{"formula": "Nb2TaV2", "sg": "Cmcm, no. 63", "xc": "PET-MAD-S 1.6 (machine-learned potential)", "bulk modulus K [GPa]": 141}
{"formula": "GaSSeTl", "sg": "P63mc, no. 186", "xc": "r2SCAN+D3(BJ)", "remark": "without LO-TO splitting", "maximum zone-center phonon frequency (no LO-TO splitting) [cm^-1]": 296}
{"formula": "Cd2HgSe3", "sg": "P3m1, no. 156", "xc": "WC", "computed bandgap energy [eV]": 0.00}
{"formula": "C2NbTaW2", "sg": "Pm, no. 6", "xc": "SG4", "volume [Å³ per atom]": 13.0}
{"formula": "L10 iron platinum", "sg": "P4/mmm, no. 123", "xc": "vdW-DF-cx", "frequency of the lowest Γ-point optical mode (negative values denote imaginary frequencies) [cm^-1]": 163.3}
{"formula": "AsKLi2", "sg": "R3m, no. 160", "xc": "BLYP", "Voigt–Reuss–Hill shear modulus [GPa]": 11.12, "isotropic Young's modulus in the Voigt–Reuss–Hill (VRH) scheme [GPa]": 28.03, "second-order elastic constant C11 [GPa]": 57.05, "second-order elastic constant C12 [GPa]": 10.20, "second-order elastic constant C13 [GPa]": 0.60}
{"formula": "AuCLa2Rh", "sg": "P4/mmm, no. 123", "xc": "vdW-DF2", "volume [Å³ per atom]": 24.1}
{"formula": "RbGaGeCl6", "sg": "P312", "xc": "r2SCAN meta-GGA", "computed bandgap energy [eV]": 3.24}
{"formula": "chromium gallium carbide", "sg": "C2/m, no. 12", "xc": "r2SCAN meta-GGA", "remark": "doubtful", "volume [Å³ per atom]": 11.8}
{"formula": "Cu3Zr2TiN6", "sg": "C2/m", "xc": "MACE-MPA-0 (machine-learned potential)", "volume [Å³ per atom]": 11.8}
{"formula": "Al3BN4", "sg": "P-43m, no. 215", "case": "biaxially strained by +0.5% in the (110) plane", "xc": "GGA-PBEsol", "volume [Å³ per atom]": 9.3}
{"formula": "MgTe2Zn", "sg": "P-4m2, no. 115", "xc": "GGA-PBEsol", "remark": "without LO-TO splitting", "maximum zone-center phonon frequency (no LO-TO splitting) [cm^-1]": 276}
{"formula": "Cd4Br5Cl3", "sg": "Pm", "xc": "r2SCAN+D4", "average electron effective mass [m_e]": 0.33}
{"formula": "InAl4P4As", "sg": "R3m", "xc": "HISS", "computed bandgap energy [eV]": 2.19}
{"formula": "Ta2Nb2AsN3", "sg": "Pmm2", "case": "-1.6% biaxial strain in the (001) plane", "xc": "MACE-MPA-0 (machine-learned potential)", "remark": "doubtful: it relaxed to a cell whose proportions differ from the given one's by over 8%", "volume [Å³ per atom]": 12.5}
{"formula": "Ge2Si2TiZr", "sg": "C2/m, no. 12", "xc": "GGA-PBEsol", "density of states within about 0.2 eV of the Fermi energy [states/eV per atom]": 0.596, "Voigt–Reuss–Hill shear modulus [GPa]": 81.85, "isotropic Young's modulus in the Voigt–Reuss–Hill (VRH) scheme [GPa]": 202.1, "ħω_p (directional average) [eV]": 5.635, "direction-averaged resistivity scaling figure of merit (ρ0λ) [10⁻¹⁶ Ω m²]": 10.21, "Poisson's ratio (Voigt–Reuss–Hill average)": 0.234}
{"formula": "Cd7MgS8", "sg": "P3m1, no. 156", "xc": "DFT-LDA", "mh* (harmonic average over directions) [m_e]": 0.378}
{"formula": "ScInGaN3", "sg": "P3m1", "xc": "GGA-PBEsol", "bulk modulus K [GPa]": 203}
{"formula": "AuLaPt2", "sg": "C2/m, no. 12", "xc": "r2SCAN meta-GGA", "density of states within about 0.4 eV of the Fermi energy [states/eV per atom]": 0.309}
{"formula": "lutetium pyrogermanate", "sg": "C2/m, no. 12", "case": "using the Lu2Si2O7 cell parameters", "xc": "HSE06 hybrid DFT", "computed bandgap energy [eV]": 6.00}
{"formula": "Ag2Cd2Cs2SeTe3", "sg": "C2, no. 5", "xc": "GGA-PBEsol", "computed min. direct gap [eV]": 0.869}
{"formula": "AlRu7", "sg": "P-6m2, no. 187", "xc": "HSE06 hybrid DFT", "density of states within about 0.2 eV of the Fermi energy [states/eV per atom]": 0.594}
{"formula": "Li2SbSe3TeY", "sg": "Pm, no. 6", "xc": "r2SCAN meta-GGA", "mean Te–neighbor distance (6 nearest neighbors) [Å]": 3.038, "mean Se–neighbor distance (6 nearest neighbors) [Å]": 2.893}
{"formula": "F5PdRb2", "sg": "P4/mmm, no. 123", "case": "under biaxial strain of +2.4% in the (100) plane, other dimensions fixed", "xc": "HSE06 hybrid DFT", "computed bandgap energy [eV]": 0.00}